Computed values

compound, symmetry, system, functional, remark, E_surf [J/m²]
orthorhombic ordered Ga0.5Al0.5As0.5Sb0.5, Pmc21, "(010)-oriented surface, 14.4 Å thick film", WC, doubtful: it includes the strain energy of another functional's geometry, 0.52
tetragonal RuNi4, I4/m, "(110)-oriented surface, 4.0 Å thick film", PET-OMat-S (machine-learned potential), -, 2.43
hexagonal La2RuCo3, P63/mmc, "(10-10)-oriented surface, 13.3 Å thick film", DFT-PBEsol, -, 1.28
VNiGa, P63/mmc, "(10-10) surface, 10.7 Å film", DFT-r2SCAN, -, 2.13
tetragonal GdZnAsO, P4/nmm, "(100)-oriented surface, 5.9 Å thick film", DFT-PBEsol, -, 1.08
cubic NbSi, P213, "(001)-oriented surface, 7.5 Å thick film", r2SCAN+rVV10, -, 2.22
tetragonal NaTlO2, I41/amd, "(101)-oriented surface, 12.8 Å thick film", DFT-PBEsol, -, 0.52
monoclinic Zn2Ga2Al3, C2/m, "(100)-oriented surface, 5.7 Å thick film", HSE03, doubtful: it includes the strain energy of another functional's geometry, 0.74
orthorhombic Ag2Nb3Se6Te, Amm2, "(010)-oriented surface, 10.2 Å thick film", DFT-PBEsol, -, 0.90
rhombohedral GeSi3C, R-3m, "(11-20)-oriented surface, 5.4 Å thick film", PET-OMat-S (machine-learned potential), -, 0.92
monoclinic Ba2Mg6In, C2/m, "(100)-oriented surface, 21.2 Å thick film", HISS, doubtful: it includes the strain energy of another functional's geometry, 0.47
Ta2CN, Cmc21, "(110) surface, 4.1 Å film", DFT-PBEsol, -, 2.95